DFT results

GGA-PBE run on Ni₃Cu₃Sn₂ in #38, ε_biax = -4.5% in the (001) plane finished: mean density of states in a window of roughly ±0.2 eV centred on EF = 0.547 states/eV per atom, E_strained − E_unstrained = 35.03 meV/atom, half-trace of the in-plane stress tensor (compression negative) = -8.654 GPa
r²SCAN run on SiZrN₂ in #123 finished: mean density of states in a window of roughly ±0.2 eV centred on EF = 0.400 states/eV per atom, Fermi-surface average of vF = 7.381 10⁵ m/s
LDA run on Rb₄PBr in #187 (remark: doubtful) finished: mean density of states in a window of roughly ±0.2 eV centred on EF = 0.076 states/eV per atom
GGA-PBEsol run on TiWCP in P-6m2, +1% uniaxial strain along [0001] finished: mean density of states in a window of roughly ±0.2 eV centred on EF = 0.409 states/eV per atom, E_strained − E_unstrained = 0.961 meV/atom, uniaxial stress (tension positive) = 2.563 GPa
TPSS run on SnReS₄ in #156 finished: mean density of states in a window of roughly ±0.2 eV centred on EF = 0.402 states/eV per atom, spin polarization ratio near the Fermi energy = 77.90 %, max. atomic spin moment ms = 0.798 μB
GGA-PBEsol run on PdNi3Si2 in P-3m1 finished: mean density of states in a window of roughly ±0.2 eV centred on EF = 0.557 states/eV per atom
GGA-PBE run on A15 Mo₃Ge finished: mean density of states in a window of roughly ±0.2 eV centred on EF = 0.537 states/eV per atom
LAK run on Nb₃MoRu₄ in #47, under an applied pressure of 20 GPa finished: mean density of states in a window of roughly ±0.2 eV centred on EF = 1.119 states/eV per atom
GGA-PBEsol run on RuFe3N in C2 finished: mean density of states in a window of roughly ±0.2 eV centred on EF = 0.911 states/eV per atom, spin polarization ratio near the Fermi energy = -29.38 %, max. atomic spin moment ms = 2.460 μB
LDA run on Ti₃NiSi₄ in #25, under an applied pressure of 4 GPa finished: mean density of states in a window of roughly ±0.2 eV centred on EF = 0.567 states/eV per atom
r²SCAN run on ZrGe (zirconium monogermanide) in #225 finished: mean density of states in a window of roughly ±0.2 eV centred on EF = 0.221 states/eV per atom, Fermi-surface average of vF = 5.061 10⁵ m/s
PBEsol+SOC run on LiYZnP₂ in #47 finished: mean density of states in a window of roughly ±0.2 eV centred on EF = 0.223 states/eV per atom
GGA-PBEsol run on Ti2Ga2SnGe in P4mm, +1% uniaxial strain along [110], other dimensions held finished: mean density of states in a window of roughly ±0.2 eV centred on EF = 0.666 states/eV per atom, E_strained − E_unstrained = 0.976 meV/atom, uniaxial stress (tension positive) = 1.701 GPa
r²SCAN run on VTi₃Si₂Ge₂ in #6, ε_biax = -2.4% in the (010) plane finished: mean density of states in a window of roughly ±0.2 eV centred on EF = 0.478 states/eV per atom, E_strained − E_unstrained = 15.05 meV/atom, half-trace of the in-plane stress tensor (compression negative) = -6.920 GPa
GGA-PBE run on body-centered cubic elemental tantalum finished: mean density of states in a window of roughly ±0.2 eV centred on EF = 1.302 states/eV per atom, Fermi-surface average of vF = 6.114 10⁵ m/s
LDA run on VNbS₄, 2D sheet finished: mean density of states in a window of roughly ±0.2 eV centred on EF = 0.880 states/eV per atom
GGA-PBEsol run on B2 nickel monoaluminide in #221, under uniaxial strain of +1.2% in the [001] direction finished: mean density of states in a window of roughly ±0.2 eV centred on EF = 0.411 states/eV per atom, Fermi-surface average of vF = 7.056 10⁵ m/s, E_strained − E_unstrained = 0.783 meV/atom, uniaxial stress (tension positive) = 1.687 GPa
GGA-PBEsol run on PtRu₃ in #166, under uniaxial strain of -1.5% in the [11̄00] direction finished: mean density of states in a window of roughly ±0.2 eV centred on EF = 0.994 states/eV per atom, Fermi-surface average of vF = 5.179 10⁵ m/s, E_strained − E_unstrained = 5.289 meV/atom, uniaxial stress (tension positive) = -8.187 GPa
GGA-PBE run on rock salt vanadium(IV) carbide in #225, same cell size and shape as VN finished: mean density of states in a window of roughly ±0.2 eV centred on EF = 0.549 states/eV per atom, Fermi-surface average of vF = 4.765 10⁵ m/s
GGA-PBE run on Sn₃Ge₃Si₄ in #44 (remark: doubtful) finished: mean density of states in a window of roughly ±0.2 eV centred on EF = 0.093 states/eV per atom
AM05 run on hcp Ag in P63/mmc finished: mean density of states in a window of roughly ±0.2 eV centred on EF = 0.294 states/eV per atom
GGA-PBE run on Pb₂GeSn in #160 finished: mean density of states in a window of roughly ±0.2 eV centred on EF = 0.275 states/eV per atom, isotropic shear modulus μ (Hill approximation) = 12.32 GPa, Young's modulus (Voigt–Reuss–Hill average) = 32.82 GPa, elastic constant C11 = 48.28 GPa, elastic constant C12 = 24.95 GPa, elastic constant C13 = 22.75 GPa
GGA-PBEsol run on NaCu₂ in #227, same cell size and shape as NaPt₂ finished: mean density of states in a window of roughly ±0.2 eV centred on EF = 0.314 states/eV per atom, isotropic shear modulus μ (Hill approximation) = 24.22 GPa, Young's modulus (Voigt–Reuss–Hill average) = 57.99 GPa, elastic constant C11 = 61.19 GPa, elastic constant C12 = 17.31 GPa, elastic constant C44 = 25.87 GPa
GGA-PBEsol run on TiZr₂N₃ in #164 finished: mean density of states in a window of roughly ±0.2 eV centred on EF = 0.354 states/eV per atom
GGA-PBE run on Co₂Pd in #71, ε_biax = -3% in the (001) plane finished: mean density of states in a window of roughly ±0.2 eV centred on EF = 1.049 states/eV per atom, Fermi-surface average of vF = 2.928 10⁵ m/s, spin polarization ratio near the Fermi energy = -76.47 %, max. atomic spin moment ms = 1.756 μB
vdW-DF run on CaSrSn2Se6 in Imm2 finished: mean density of states in a window of roughly ±0.2 eV centred on EF = 0.158 states/eV per atom
LDA run on BC8 germanium finished: mean density of states in a window of roughly ±0.2 eV centred on EF = 0.191 states/eV per atom, energy relative to the lonsdaleite phase = 96.19 meV/atom
GGA-PBE run on MgSnAs₂ in #160, under uniaxial strain of +1.5% in the [0001] direction (remark: doubtful) finished: mean density of states in a window of roughly ±0.2 eV centred on EF = 0.083 states/eV per atom
LDA+SOC run on Ge₂SbGaTe₅ in #156, ε_biax = -0.75% in the (0001) plane finished: mean density of states in a window of roughly ±0.2 eV centred on EF = 0.350 states/eV per atom
GGA-PBEsol run on Nb2Se2STe, sheet, on the lattice of Mo2Se2STe finished: mean density of states in a window of roughly ±0.2 eV centred on EF = 0.854 states/eV per atom
GGA-PBEsol run on Pt2CoNiSi4 in Pm, on the lattice of Pt2PdNiSi4 finished: mean density of states in a window of roughly ±0.2 eV centred on EF = 0.307 states/eV per atom
LDA run on Nb2O3Se in P3m1, +3% biaxial strain in the (0001) plane finished: mean density of states in a window of roughly ±0.2 eV centred on EF = 0.989 states/eV per atom